1. NbBTe [R-3m]: rVV10 lowest zone-centre optic mode frequency (negative when imaginary) 74.79 cm-1
2. CrNi4 [I4/m], on the lattice of MoNi4: r2SCAN lowest zone-centre optic mode frequency (negative when imaginary) 179.1 cm-1